DFT results

monoclinic hafnium oxide, oxygen–hafnium divacancy, 3-coordinate O site, mean O–Hf bond length 2.08 Å, spin-only moments 1 μB (charge +1) and 0 μB (charge 0) / HSE06 hybrid DFT (remark: such energies were too low in their lab check) / vertical luminescence energy for conduction-band electron capture, initial defect charge +1: 2.64 eV